According to HSE06 on r2SCAN+rVV10 geometries, polar Pca2₁ ZrO2 containing Sm on 12.5% of cation sites together with compensating O-site vacancies on 3.12% of O sites (stress-free, one quasi-random Zr28Sm4O62 cell) (remark: not checked against measurements; a more distorted form of the stress-free polar phase is lower; 4f levels left out) has a computed band gap (counting any defect levels) of 5.0 eV. According to HSE06 on r2SCAN+rVV10 geometries, polar Pca2₁ ZrO2 containing Y on 6.25% of cation sites together with compensating O-site vacancies on 1.56% of O sites ((001) film at -1% biaxial strain, one quasi-random Zr30Y2O63 cell) (remark: not checked against measurements) has a computed band gap (counting any defect levels) of 4.8 eV.